Simulation summary

Q: What does rev-vdW-DF2 give for the band of the Si-O stretch of OH bonded to Si (mixed with the bend of OH bonded to Si; one mode per cell) at the reacting site after the step O-Hf(OMe)3* → O-HfH(OMe)2* + H2C=O (earlier: Hf(OMe)4 monomer binds at O-H and loses OMe as MeOH) on Q³ α-cristobalite SiO2(101) surface (4.9 SiOH nm⁻²) (in-plane cell area of 1.6 nm²) (remark: not checked against measurements; the product may have lower forms)?
A: The out-of-plane IR intensity per cell is 38 km/mol.